First-principles data

(11-20)-oriented hexagonal intermetallic RhCo surface in P-6m2, 8.0 Å thick film by GGA-PBE => magnetic moment 1.4 μB per atom
(110)-oriented fcc cobalt metal surface, 5.0 Å thick film by GGA-PBE => magnetic moment 1.7 μB per atom
(100)-oriented tetragonal barium manganese cobalt arsenide BaMnCoAs₂ surface in I-4m2, 4.0 Å thick film by GGA-PBE => magnetic moment 0.8 μB per atom
2H-VTe2 in P63/mmc, sheet, 2 layers by LDA => magnetic moment 0.3 μB per atom
CoCuAl2 in P4/mmm, (110) surface, 4.0 Å film by GGA-PBE => magnetic moment 0.2 μB per atom
(0001)-oriented hexagonal intermetallic Fe₃Sn surface in P6₃/mmc, 6.4 Å thick film by GGA-PBEsol => magnetic moment 1.7 μB per atom
B2 CoFe in Pm-3m by GGA-PBE => magnetic moment 2.3 μB per atom; vs experimental value: saturation moment per atom = 2.42 μB (ordered alloy)
(100)-oriented tetragonal iron nickel thallium sulfide FeNiTlS₂ surface in I-4m2, 3.7 Å thick film by GGA-PBEsol (remark: not the ground state) => magnetic moment 0.5 μB per atom
tetragonal intermetallic Ni₃Fe in I4/mmm by GGA-PBEsol => magnetic moment 1.1 μB per atom; vs experimental value: Fe0.25Ni0.75 (Pm-3m): saturation moment per atom = 1.22 μB (single crystal, 300 K, atomically ordered, volume magnetization)
intermetallic NiFe, film with its surfaces parallel to the (101) planes, roughly 8 Å in thickness, outermost Fe sites occupied by Mn by GGA-PBE => magnetic moment 1.9 μB per atom
(100)-oriented rutile vanadium(IV) oxide surface, 9.2 Å thick film by vdW-DF-cx => magnetic moment 0.3 μB per atom
(001)-oriented monoclinic manganese(II) molybdate surface in P2/c, 4.7 Å thick film by r²SCAN (remark: not the ground state) => magnetic moment 0.7 μB per atom